Q: What does DFT-r2SCAN give for Ti2Nb2N3 (I4/mmm) (on the lattice of Ti2Mo2N3)?
A: The resistivity from phonons at 300 K (in the basal plane) is 27.28 μΩ cm, the resistivity from phonons at 300 K (along c) is 29.05 μΩ cm, the electron-phonon coupling constant λ is 0.627 and the electrons' mean free path at 300 K is 4.224 nm.

Task: estimate the r2SCAN+D4 result for KRbMgZn2Se4 (Cm).
Answer: mean electronic relative permittivity 4.717 and long-wavelength refractive index (mean over directions) 2.172

Q: What does DFT-r2SCAN give for CsZnBiBr$_6$ (P312)?
A: The energy of formation is -1.3 eV per atom.

Task: estimate the PET-OMat-S (machine-learned potential) result for TaNiAl (Imma).
Answer: lowest optical phonon at the zone centre (negative if imaginary) 72.12 cm⁻¹

Task: estimate the HSE12+SOC result for ZrWC (P-62m).
Answer: density of states within about 0.2 eV of the Fermi level 0.358 states/eV per atom

Task: estimate the DFT-HSE06 result for Ti6As (P-31m).
Answer: bulk modulus 109 GPa

Q: What does PET-OMAD-S+D3(BJ) (machine-learned potential) give for NbSe$_2$Cl$_2$ (C2/m) (remark: doubtful: it relaxed to a cell whose proportions differ from the given one's by over 8%)?
A: The lowest optical phonon at the zone centre (negative if imaginary) is 86.91 cm⁻¹.

Q: What does mBEEF give for Rb5KO2Te (P4/mmm)?
A: The mean electron mass is 0.46 electron masses.

Task: estimate the DFT-HSE06 result for BaBi$_2$Te$_4$ (R$\bar{3}$m).
Answer: calculated band gap 1.0 eV

Q: What does MS-PBEl give for Ga$_5$PSb$_4$ (Imm2) (remark: doubtful: the gap is so narrow that the bands may be crossed or inverted)?
A: The calculated smallest direct gap is 0.123 eV.

Task: estimate the TASK result for Pb$_2$HfZrO$_6$ (Imm2).
Answer: mean electron mass 0.45 electron masses

Task: estimate the DFT-PBEsol result for scandium monoselenide (ScSe) (P6$_3$/mmc).
Answer: resistivity at 300 K 53 μΩ cm

Q: What does r2SCAN+D3(BJ) give for Ge$_7$C (Amm2) (+1.6% equibiaxial strain in (001))?
A: The volume is 20 Å³ per atom.

Q: What does DFT-r2SCAN give for HgGaAsS (R3m)?
A: The volume is 24 Å³ per atom.

Q: What does DFT-r2SCAN give for GeSi$_7$C$_8$ (F$\bar{4}$3m) (remark: without LO-TO splitting)?
A: The top optical phonon is 839 cm⁻¹.

Task: estimate the HSEsol result for MgRh2 (Fd-3m).
Answer: calculated band gap 0.0 eV